DFT results

When the surface reaction between RuCl₄* and BH₂* giving RuCl₃* and BH₂Cl* on ruthenium (0001) is calculated with rev-vdW-DF2 (remark: this method puts whole depositions too far uphill), the reaction energy at infinite separation of the adsorbed species is 0.39 eV. When the reaction MoO2Cl2 → MoO2Cl* + Cl* at a full inhibitor layer of methoxytrimethylsilane (bound by SiMe3(OMe) → SiC4H11O* + ½ H2; 2.6 per nm²) on clean molybdenum (110) surface (supercell area of 1.54 nm²) is calculated with rev-vdW-DF2//r2SCAN+rVV10 (remark: not checked against measurements), the reaction energy with the products still adsorbed, referenced to the separated reactants is -4.42 eV.